Calculated properties

Crystal; Symmetry; System; Functional; Remark; Result
InAlSe3; R3c; (11-20) surface, 13.3 Å film; DFT (PBE); -; electron affinity 5.0 eV
(0001) ordered W0.75Mo0.25 surface; #166; film 4.6 angstroms in thickness; r2SCAN meta-GGA; doubtful: it includes the strain energy of another functional's geometry; surface energy 3.6 J/m2
(11-20) Mg2CdZnO4 surface; #156; film 5.0 angstroms in thickness; PBE+D3; -; ionization energy 5.6 eV
MnC2O6; #14; sheet, thickness of 2 layers; LDA+U; -; largest spin moment on one atom 3.236 μB